crystal  symmetry  system  lab value  functional  remark  result
Al5ZnO8  No. 216  -  -  PBEsol  -  density of states N(E) averaged over approximately EF ± 0.4 eV 0.090 states/eV per atom
ordered In0.5Ga0.5N  No. 156  -  -  MACE-MPA-0 (machine-learned potential)  -  E_form -0.18 eV/atom
wurtzite ZnSe  -  uniaxial [0001] strain of +1%, laterally clamped  unstrained ZnSe (wurtzite, P63mc): band gap 2.83 eV (300 K)  PBEsol  -  calculated minimum direct energy gap 1.213 eV
Mg4HfTiO8  No. 17  -  -  AM05  doubtful: it includes the strain energy of another functional's geometry  E_form -2.99 eV/atom
Sb2CO5  Imm2  -  -  SevenNet-l3i5+D3(BJ) (machine-learned potential)  -  average volume per atom 12.6 Å³/atom
TaNbMn2Ru4  No. 166  biaxially strained by -2% in the (0001) plane  -  PBE  -  net magnetization 1.01 μ_B/atom
CaAgZn  C2/m  +1.5% biaxial strain in the (001) plane  -  WC  -  average volume per atom 21.5 Å³/atom
HfAuTeSe  No. 160  pressurized to 8 GPa  -  PET-MAD-S 1.6 (machine-learned potential)  -  average volume per atom 21.6 Å³/atom
Cs2LiGaH4F2  C2/m  -1% uniaxial strain along [001]  -  PBEsol  -  calculated minimum direct energy gap 2.392 eV
HfOS  No. 115  -  -  r²SCAN+rVV10  -  calculated band gap 2.03 eV
PbSi4C5  R3m  +1.2% biaxial strain in the (0001) plane  -  PBE  doubtful: the gap is so narrow that the bands may be inverted  hole eff. mass (directional harmonic avg.) 0.629 mₑ
KH2PO3S  No. 8  biaxially strained by +1% in the (100) plane  -  HSE06@PBE  -  calculated band gap 5.94 eV